crystal  case  functional  shortest N_ads–In_surf bond distance [Å]  largest change in silicon-nitrogen bond length on adsorption [Å]  largest change in carbon-nitrogen bond length on adsorption [Å]  largest change in silicon-carbon bond length on adsorption [Å]
SiMe3(NMe2) adsorbed on bare InAs(110)  coverage 0.64 per nm², intact  r2SCAN+rVV10  2.41  0.080  0.031  -0.020